First-principles data

[PBEsol on r²SCAN+rVV10 geometries] K in place of Pb at the 180° domain wall on (100) in tetragonal PbTiO3, with a and b clamped to SrTiO3, charge -1, defect at (0, 0, 0) of the non-polar parent's cell, one defect per 65 Å² of wall, wall moving held flat (remark: not checked against measurements; uncorrected for its images' field, which can attract the wall): barrier for the wall to step through the defect (easier direction) = 0.247 eV, barrier for the wall to step through the defect (harder direction) = 0.378 eV, highest overall climb for the wall to pass the defect (easier direction) = 0.476 eV, highest overall climb for the wall to pass the defect (harder direction) = 0.476 eV
[PBEsol on r²SCAN+rVV10 geometries] 180° domain wall on (010) in ferroelectric orthorhombic Pca2_1 HfO2 with Ta substituted for Hf at the wall, Pbca-type wall (tetragonal X2⁻ mode changes sign, polar layers in register), net charge +1, defect at fractional position (0, 0, 0) of the nonpolar parent, wall area 53 Å² per defect, wall migration by the shift-across path (O crosses the cation plane) (remark: not checked against measurements; uncorrected for its images' field, which can attract the wall): barrier for the wall to step through the defect (easier direction) = 0.900 eV, barrier for the wall to step through the defect (harder direction) = 0.908 eV, highest overall climb for the wall to pass the defect (easier direction) = 0.934 eV, highest overall climb for the wall to pass the defect (harder direction) = 0.934 eV
[r²SCAN on r²SCAN+rVV10 geometries] 180° domain wall on (110) in ferroelectric orthorhombic Pca2_1 Hf0.5Zr0.5O2 with Y substituted for Hf at the wall, with the tetragonal pattern reversed and the polar layers in register, cations ordered in planes that alternate along c, charge -1, defect at (0.5, 0.5, 0) of the non-polar parent's cell, one defect per 74 Å² of wall, wall moving with oxygen crossing the cation plane (remark: not checked against measurements; depends on the cell's width; uncorrected for its images' field, which can attract the wall): barrier for the wall to step through the defect (easier direction) = 0.219 eV, barrier for the wall to step through the defect (harder direction) = 0.375 eV, highest overall climb for the wall to pass the defect (easier direction) = 0.379 eV, highest overall climb for the wall to pass the defect (harder direction) = 0.386 eV
[LDA on r²SCAN+rVV10 geometries] wurtzite AlN, 180° DW, (21-30) wall plane, V_N at the wall, wall: IDB*, kink spacing: 2½ cells, step: motion of these kinks, biaxial strain normal to polar axis: +4%, defect charge: +1, wall area per defect: 83 Å² (remark: not checked against measurements; uncorrected for its images' field, which can attract the wall): barrier for the wall to step through the defect (easier direction) = 0.313 eV, barrier for the wall to step through the defect (harder direction) = 0.315 eV, highest overall climb for the wall to pass the defect (easier direction) = 0.747 eV, highest overall climb for the wall to pass the defect (harder direction) = 0.761 eV
[HSE06 on r²SCAN+rVV10 geometries] 180° domain wall on (010) in ferroelectric orthorhombic Pca2_1 Hf0.5Zr0.5O2 with Al substituted for Hf at the wall, with the tetragonal pattern reversed and the polar layers in register, which is locally Pbca, cations ordered in planes that alternate along c, at +1% biaxial strain across the polar axis, charge -1, defect at (0, 0, 0) of the non-polar parent's cell, one defect per 53 Å² of wall, wall moving with oxygen crossing the cation plane (remark: not checked against measurements; uncorrected for its images' field, which can attract the wall): barrier for the wall to step through the defect (easier direction) = 0.720 eV, barrier for the wall to step through the defect (harder direction) = 1.041 eV, highest overall climb for the wall to pass the defect (easier direction) = 1.263 eV, highest overall climb for the wall to pass the defect (harder direction) = 1.265 eV
[r²SCAN on r²SCAN+rVV10 geometries] vacancy of Ba paired with a vacancy of O at the 180° domain wall on (100) in tetragonal BaTiO3, epitaxially strained to SrTiO3 along a and b, q = 0, defect sites (0, 0, 0) and (-0.5, -0.5, 0) in the nonpolar reference cell, 1 complex per 65 Å² of DW, DW constrained to migrate as a flat plane (remark: not checked against measurements; the defect partly reverses its neighbours): barrier for the wall to step through the defect (easier direction) = 0.180 eV, barrier for the wall to step through the defect (harder direction) = 0.193 eV, highest overall climb for the wall to pass the defect (easier direction) = 0.364 eV, highest overall climb for the wall to pass the defect (harder direction) = 0.401 eV
[LDA on r²SCAN+rVV10 geometries] 180° domain wall on (100) in ferroelectric orthorhombic Pca2_1 ZrO2 with Hf substituted for Zr at the wall, tetragonal mode in phase across the wall, in-register polar layers, 0 charge state, defect position (0, 0, 0) in nonpolar parent cell units, one defect every 51 Å² of wall, non-crossing wall motion (O within its cation tetrahedron) (remark: not checked against measurements; the fixed cell favours places midway through a step; depends on the cell's width): barrier for the wall to step through the defect (easier direction) = 0.236 eV, barrier for the wall to step through the defect (harder direction) = 0.237 eV, highest overall climb for the wall to pass the defect (easier direction) = 0.243 eV, highest overall climb for the wall to pass the defect (harder direction) = 0.244 eV
[r²SCAN+rVV10] vacancy on the O sublattice at the 180° ferroelectric domain wall on (110) in polar orthorhombic (Pca2₁) Hf0.5Zr0.5O2, with the tetragonal pattern reversed and the polar layers in register, cations ordered in planes that alternate along c, charge +2, defect at (0.25, 0.25, 0.25) of the non-polar parent's cell, 4-fold O site, one defect per 74 Å² of wall, wall moving with oxygen crossing the cation plane (remark: not checked against measurements; depends on the cell's width; a lower path may be missing; uncorrected for its images' field, which can attract the wall): barrier for the wall to step through the defect (easier direction) = 0.507 eV, barrier for the wall to step through the defect (harder direction) = 0.523 eV, highest overall climb for the wall to pass the defect (easier direction) = 0.507 eV, highest overall climb for the wall to pass the defect (harder direction) = 0.523 eV
[LDA on r²SCAN+rVV10 geometries] tetragonal PbTiO3 with N replacing O at the 180° domain wall on (100), strained to match SrTiO3 in a and b, defect carrying charge -1 at (0.5, 0, 0.5) in units of the non-polar parent's lattice vectors, sheet density of one defect per 65 Å² of wall, wall translated with a flat profile (remark: not checked against measurements; uncorrected for its images' field, which can attract the wall; may not be converged with the cell's length): barrier for the wall to step through the defect (easier direction) = 0.378 eV, barrier for the wall to step through the defect (harder direction) = 0.379 eV, highest overall climb for the wall to pass the defect (easier direction) = 0.406 eV, highest overall climb for the wall to pass the defect (harder direction) = 0.408 eV
[LDA on r²SCAN+rVV10 geometries] vacancy on the O sublattice at the 180° ferroelectric domain wall on (010) in polar orthorhombic (Pca2₁) HfO2, unflipped tetragonal distortion, zero polar-layer shift across the wall, q = 0, defect at x = 0.25, y = 0.25, z = 0.25 of the nonpolar parent cell, 4-fold O site, areal density 1/(53 Å²) on the wall, wall migration with oxygen remaining in the same tetrahedral hole (remark: not checked against measurements): barrier for the wall to step through the defect (easier direction) = 0.178 eV, barrier for the wall to step through the defect (harder direction) = 0.248 eV, highest overall climb for the wall to pass the defect (easier direction) = 0.265 eV, highest overall climb for the wall to pass the defect (harder direction) = 0.267 eV, barrier for the same area of wall without the defect = 0.191 eV
[HSE06 on r²SCAN+rVV10 geometries] Al_Zn at the 180° (10-10) domain wall in wurtzite ZnO, IDB* zigzag wall, q = +1, 101 Å² of wall per defect, wall kept planar as it moves (remark: not checked against measurements; uncorrected for its images' field, which can attract the wall): barrier for the wall to step through the defect (easier direction) = 1.445 eV, barrier for the wall to step through the defect (harder direction) = 1.590 eV, highest overall climb for the wall to pass the defect (easier direction) = 1.592 eV, highest overall climb for the wall to pass the defect (harder direction) = 1.596 eV
[LDA on r²SCAN+rVV10 geometries] 180° domain wall on (100) in ferroelectric orthorhombic Pca2_1 Hf0.5Zr0.5O2 with Gd substituted for Hf at the wall, with the tetragonal pattern reversed and the polar layers in register, cations ordered in planes that alternate along c, charge -1, defect at (0, 0, 0) of the non-polar parent's cell, one defect per 51 Å² of wall, wall moving with oxygen crossing the cation plane (remark: not checked against measurements; uncorrected for its images' field, which can attract the wall): barrier for the wall to step through the defect (easier direction) = 0.012 eV, barrier for the wall to step through the defect (harder direction) = 0.180 eV, highest overall climb for the wall to pass the defect (easier direction) = 0.336 eV, highest overall climb for the wall to pass the defect (harder direction) = 0.339 eV